With PBEsol, we obtain for the (110) Heusler FeCo2Ge surface (4.0 Å thick layer) a total magnetic moment per atom of 1.25 Bohr magnetons per atom.
Calculations on the (11-20) rhombohedral EuSrAsI surface [R3m, rhombohedral] (8.9 Å thick layer) with PBEsol yield a total magnetic moment per atom of 1.75 Bohr magnetons per atom.
Calculations on MnIrSi [Pnma] with PBE yield a total magnetic moment per atom of 1.18 Bohr magnetons per atom.
Calculations on tetragonal CaMnSn [P4/nmm, tetragonal] with PBEsol (remark: not the ground state) yield a total magnetic moment per atom of 1.24 Bohr magnetons per atom.
Calculations on a freestanding sheet of CrCl3 with WC yield a total magnetic moment per atom of 0.75 Bohr magnetons per atom.
With WC, we obtain for the (110) orthorhombic Fe2PtNi surface [Pmmm, orthorhombic] (6.4 Å thick layer) a total magnetic moment per atom of 1.69 Bohr magnetons per atom.
With r²SCAN+rVV10, we obtain for FeI2 [P-3m1] (remark: not the ground state) a total magnetic moment per atom of 1.33 Bohr magnetons per atom.
With PBE+D3(BJ), we obtain for monoclinic AlVSe2S2 [Pm, monoclinic] a total magnetic moment per atom of 0.04 Bohr magnetons per atom.
Calculations on the (001) monoclinic NiWO4 surface (9.9 Å thick layer) with revPBE yield a total magnetic moment per atom of 0.33 Bohr magnetons per atom.
Calculations on the (001) fcc Co surface (8.7 Å thick layer) with PBE yield a total magnetic moment per atom of 1.71 Bohr magnetons per atom.
With PBE, we obtain for the (110) surface of Fe2PtPd [Pmmm] (8.7 Å film) a total magnetic moment per atom of 1.70 Bohr magnetons per atom.
Measurements on CoFe (phase not stated) find a saturation moment per atom of 2.4 μB (293 K). With r²SCAN+rVV10, we obtain for rhombohedral CoFe [R-3m, rhombohedral] a total magnetic moment per atom of 2.41 Bohr magnetons per atom.
With optB88-vdW, we obtain for orthorhombic Ti2TaNbO8 [Immm, orthorhombic] a total magnetic moment per atom of 0.07 Bohr magnetons per atom.
Calculations on the (100) surface of BaSrCuO3 [Pmmn] (7.4 Å film) with PBE (remark: doubtful) yield a total magnetic moment per atom of 0.00 Bohr magnetons per atom.
Calculations on the (11-20) trigonal EuZn2PAs surface [P3m1, trigonal] (4.1 Å thick layer) with PBEsol yield a total magnetic moment per atom of 1.40 Bohr magnetons per atom.
With PBEsol, we obtain for the (110) surface of MnAu2 [I4/mmm] (9.4 Å film) a total magnetic moment per atom of 1.38 Bohr magnetons per atom.
Calculations on the (110) surface of FePtNi2 [Imma] (8.5 Å film) with BLYP yield a total magnetic moment per atom of 1.17 Bohr magnetons per atom.
With PBE, we obtain for TiBiRu2O6 [R3] a total magnetic moment per atom of 0.09 Bohr magnetons per atom.
Calculations on the (11-20) hexagonal CoAg surface [P-6m2, hexagonal] (5.3 Å thick layer) with PBE yield a total magnetic moment per atom of 0.87 Bohr magnetons per atom.
With PBE, we obtain for the (001) β-FeB surface (6.0 Å thick layer) a total magnetic moment per atom of 0.91 Bohr magnetons per atom.
With r2SCAN, we obtain for a thin film exposing the (10-10) face of Ti2Ga (≈8 Å thick, Ga → Sn substitution at the outermost Ga sites) (remark: doubtful) a total magnetic moment per atom of 0.31 Bohr magnetons per atom.
Experimentally, Fe0.25Ni0.75 (Pm-3m) has a saturation moment per atom of 1.22 μB (single crystal, 300 K, atomically ordered, volume magnetization). Calculations on Ni3Fe [I4/mmm] with PBEsol yield a total magnetic moment per atom of 1.13 Bohr magnetons per atom.
With r²SCAN+rVV10, we obtain for a freestanding sheet of orthorhombic MnOF [Pnma, orthorhombic] (2 ML) a total magnetic moment per atom of 1.33 Bohr magnetons per atom.
Experiment gives YCo5 (P6/mmm) a saturation moment per atom of 1.39 μB (CaCu5 type, 4.2 K). With PBE, we obtain for CaCu5-type YCo5 a total magnetic moment per atom of 1.14 Bohr magnetons per atom.